Simulation summary

- alpha-tantalum hemicarbide, biaxially strained by +3% in the (11-20) plane: DFT-r2SCAN average DOS within approximately ±0.2 eV of the Fermi level 0.213 states/eV per atom, energy relative to the unstrained structure 40.19 meV per atom, mean in-plane normal stress in the tension-positive convention 14.94 GPa
- Cr3Fe5 (#65), biaxially strained by +1% in the (001) plane: DFT-PBEsol (remark: doubtful) average DOS within approximately ±0.2 eV of the Fermi level 1.100 states/eV per atom, near-EF spin polarization -18.85 %, highest spin magnetic moment among all atomic sites 1.039 Bohr magnetons, energy relative to the unstrained structure 1.823 meV per atom, mean in-plane normal stress in the tension-positive convention 2.831 GPa
- MnFePtNi (P4mm): rSCAN (remark: not the ground state) average DOS within approximately ±0.2 eV of the Fermi level 0.762 states/eV per atom, average band velocity magnitude at EF 3.028 10⁵ m/s, near-EF spin polarization -63.95 %, highest spin magnetic moment among all atomic sites 3.852 Bohr magnetons
- Zr4Mg (#12): DFT-PBEsol average DOS within approximately ±0.2 eV of the Fermi level 1.135 states/eV per atom
- Co2NiCu3 (P3m1): DFT (LDA) average DOS within approximately ±0.2 eV of the Fermi level 0.975 states/eV per atom, near-EF spin polarization -62.62 %, highest spin magnetic moment among all atomic sites 1.556 Bohr magnetons
- LuGaSn2 (#129): DFT-r2SCAN average DOS within approximately ±0.2 eV of the Fermi level 0.362 states/eV per atom
- 1T-platinum diselenide (#164), +1% [11-20] uniaxial strain, lateral dimensions fixed: DFT (LDA) average DOS within approximately ±0.2 eV of the Fermi level 0.283 states/eV per atom, average band velocity magnitude at EF 4.547 10⁵ m/s, energy relative to the unstrained structure 1.190 meV per atom, uniaxial stress σ (positive in tension) 1.885 GPa
- CsKUBr6 (#216): PBEsol+U (remark: doubtful) average DOS within approximately ±0.2 eV of the Fermi level 0.918 states/eV per atom, near-EF spin polarization 100 %
- Y2OsPt3Si4 (#115): DFT (LDA) average DOS within approximately ±0.2 eV of the Fermi level 0.327 states/eV per atom
- In2AlSb3 (I4/mmm), +3% uniaxial strain along [110]: DFT-HSE06 average DOS within approximately ±0.2 eV of the Fermi level 0.519 states/eV per atom
- V4Re3 (#139): DFT-r2SCAN average DOS within approximately ±0.2 eV of the Fermi level 0.506 states/eV per atom
- Pd3TeSSe4 (#156), biaxially strained by +1% in the (0001) plane: rev-vdW-DF2 average DOS within approximately ±0.2 eV of the Fermi level 0.449 states/eV per atom, energy relative to the unstrained structure 1.618 meV per atom, mean in-plane normal stress in the tension-positive convention 1.266 GPa
- MnFeGe2 (#123), biaxially strained by -2.25% in the (100) plane, cell otherwise fixed: DFT-r2SCAN (remark: doubtful: this method may have relaxed the cell to another structure than the given one) average DOS within approximately ±0.2 eV of the Fermi level 0.620 states/eV per atom, average band velocity magnitude at EF 3.775 10⁵ m/s, near-EF spin polarization -20.42 %, highest spin magnetic moment among all atomic sites 3.257 Bohr magnetons, mean in-plane normal stress in the tension-positive convention -6.197 GPa
- Sr2PdPtAu2Al4 (#38), at the lattice parameters of Ca2PdPtAu2Al4: HSE03+SOC average DOS within approximately ±0.2 eV of the Fermi level 0.429 states/eV per atom
- MgLa2FeO6 (#12), P = 6 GPa: PBEsol+U+SOC average DOS within approximately ±0.2 eV of the Fermi level 0.507 states/eV per atom, highest spin magnetic moment among all atomic sites 1.645 Bohr magnetons, largest single-atom μ_orb (magnitude) 0.062 Bohr magnetons
- B4N2PSb (#8): DFT-HSE06 average DOS within approximately ±0.2 eV of the Fermi level 0.098 states/eV per atom
- Al2B3As3Sb2 (#44), uniaxially strained by +2% along [010]: DFT-PBEsol average DOS within approximately ±0.2 eV of the Fermi level 0.222 states/eV per atom, energy relative to the unstrained structure 2.202 meV per atom, uniaxial stress σ (positive in tension) 1.740 GPa
- MgYNi4 (#216), +2% [110] uniaxial strain, lateral dimensions fixed: DFT-PBEsol average DOS within approximately ±0.2 eV of the Fermi level 0.873 states/eV per atom, energy relative to the unstrained structure 3.455 meV per atom, uniaxial stress σ (positive in tension) 4.188 GPa
- Cs2RbNbOF5 (I4mm), +1% biaxial strain in the (100) plane: DFT-r2SCAN average DOS within approximately ±0.2 eV of the Fermi level 0.553 states/eV per atom, energy relative to the unstrained structure 0.426 meV per atom, mean in-plane normal stress in the tension-positive convention 0.516 GPa
- TiIrCu4 (#216): r2SCAN+rVV10+SOC average DOS within approximately ±0.2 eV of the Fermi level 0.772 states/eV per atom
- NbNi2Zn3 (P4/mmm): DFT-HSE06 average DOS within approximately ±0.2 eV of the Fermi level 0.361 states/eV per atom
- Hf2ReS3Se3 (#8), biaxially strained by +1% in the (001) plane: HSE06+D3(BJ) average DOS within approximately ±0.2 eV of the Fermi level 0.106 states/eV per atom, energy relative to the unstrained structure 1.511 meV per atom, mean in-plane normal stress in the tension-positive convention 1.173 GPa
- WRu4Co3 (#35), P = 1.5 GPa: DFT-r2SCAN average DOS within approximately ±0.2 eV of the Fermi level 0.934 states/eV per atom, near-EF spin polarization -5.34 %, highest spin magnetic moment among all atomic sites 1.330 Bohr magnetons
- MnAgIn2Te4 (#121), biaxially strained by -1.5% in the (001) plane: DFT-r2SCAN average DOS within approximately ±0.2 eV of the Fermi level 0.344 states/eV per atom, near-EF spin polarization -72.71 %, highest spin magnetic moment among all atomic sites 4.101 Bohr magnetons
- Nb3Ir2 (#123), at the lattice parameters of V3Ir2: SOGGA11 (remark: doubtful) average DOS within approximately ±0.2 eV of the Fermi level 0.802 states/eV per atom
- Ca2TiBiSe6 (#148): DFT-PBEsol (remark: doubtful: the average over energy may be far from the value at the Fermi level itself, and can even change the other way) average DOS within approximately ±0.2 eV of the Fermi level 0.583 states/eV per atom
- Cr5Ir (P4/mmm), +3% biaxial strain in the (001) plane, other dimensions held: OFR2 (remark: doubtful) average DOS within approximately ±0.2 eV of the Fermi level 0.679 states/eV per atom, near-EF spin polarization 58.12 %, highest spin magnetic moment among all atomic sites 1.852 Bohr magnetons
- ordered Ge0.75Sn0.25C (#6): v2-sregTM average DOS within approximately ±0.2 eV of the Fermi level 0.254 states/eV per atom
- Hf2NbMo3 (#166), biaxially strained by +2% in the (0001) plane: DFT-r2SCAN average DOS within approximately ±0.2 eV of the Fermi level 0.569 states/eV per atom, energy relative to the unstrained structure 13.92 meV per atom, mean in-plane normal stress in the tension-positive convention 5.910 GPa
- RuPt2Ni2Ga5 (#99), P = 2 GPa: DFT-PBEsol average DOS within approximately ±0.2 eV of the Fermi level 0.420 states/eV per atom
- Zr3SnN (#63), at the lattice parameters of Ti3SnN: HISS average DOS within approximately ±0.2 eV of the Fermi level 0.360 states/eV per atom
- La2MnFe3As4 (#115): DFT-r2SCAN (remark: not the ground state) average DOS within approximately ±0.2 eV of the Fermi level 0.657 states/eV per atom, near-EF spin polarization -51.10 %, highest spin magnetic moment among all atomic sites 3.958 Bohr magnetons